* MoN (space group P63/mmc), V substituting for Mo (site 2 of 2), 1 in 16: MACE-MPA-0 (machine-learned potential) substitution energy -1.21 eV
* pyrite-type CdS$_{2}$ (001) surface, 6.3 Å slab: DFT-PBE electron affinity 3.92 eV
* Sc$_{4}$In$_{2}$AlGaN$_{8}$ (space group Fmm2): mBJ (remark: doubtful) hole mass (harmonic mean over directions) 0.673 m_e
* SiC (space group P-6m2): DFT-PBEsol lattice constant a 3.068 Å, lattice constant c 5.356 Å, density 3.050 g/cm³, mean distance to the nearest neighbour 1.758 Å, mean distance from Si to its 3 nearest neighbours 1.897 Å [experiment: SiC (phase not stated): density = 3160 kg/m³ (293 K, high purity)]